{"formula": "LaRhSn₂", "sg": "Cmcm, No. 63", "case": "(0 0 1)-oriented surface, 6.9 Å thick film", "xc": "HSE06", "remark": "doubtful: it includes the strain energy of another functional's geometry", "surface energy [J/m²]": 1.0}
{"formula": "AgCu2Al4", "sg": "R-3m", "case": "(10-11) surface, 12.0 Å film", "xc": "EAM (force field)", "surface energy [J/m²]": 1.2}
{"formula": "Ta₂Ru", "sg": "P4/mmm, No. 123", "case": "(1 1 0)-oriented surface, 6.7 Å thick film", "xc": "LDA", "remark": "doubtful: it includes the strain energy of another functional's geometry", "surface energy [J/m²]": 2.8}
{"formula": "RbO₂", "sg": "C2/c, No. 15", "case": "(0 1 0)-oriented surface, 4.5 Å thick film", "xc": "r2SCAN+D3(BJ)", "surface energy [J/m²]": 0.3}
{"formula": "Sc3S2", "sg": "R-3m", "case": "(11-20) surface, 7.1 Å film", "xc": "HISS", "remark": "doubtful: it includes the strain energy of another functional's geometry", "surface energy [J/m²]": 1.2}
{"formula": "BaSnNb₂O₈", "sg": "C2/m, No. 12", "case": "(1 0 0)-oriented surface, 9.0 Å thick film", "xc": "LDA", "remark": "doubtful: it includes the strain energy of another functional's geometry", "surface energy [J/m²]": 1.7}
{"formula": "Ag₃Sn", "sg": "I4/mmm, No. 139", "case": "(1 0 0)-oriented surface, 4.2 Å thick film", "xc": "r2SCAN", "surface energy [J/m²]": 0.8}
{"formula": "Hf₂Ti₂C₃N", "sg": "R3̄m, No. 166", "case": "(112̄0)-oriented surface, 4.7 Å thick film", "xc": "PBEsol", "surface energy [J/m²]": 3.7}